DFT results

HSE06 predicts that In4S3Se3 (space group C2) has a formation energy of -0.60 eV per atom.

r²SCAN gives tetragonal SrY2Sn9 (space group P4/mmm) (remark: doubtful: the k-mesh, or the interpolation on it, may be too coarse) a lattice constant a of 4.776 Å and a lattice constant c of 14.02 Å.